a Si dangling bond (backed by three C) with N in place of the Si near the interface of SiO2 on 4H-SiC(11-20) (0.8 Å into the 4H-SiC from interface 2) was studied in TASK (remark: one site in one model; a metastable level in HSE06; the same calculation in HSE06 missed its lab check), where its transition level above valence band of 4H-SiC (0/-1) equals 2.77 eV and its transition level above valence band of 4H-SiC (-1/-2) equals 2.94 eV.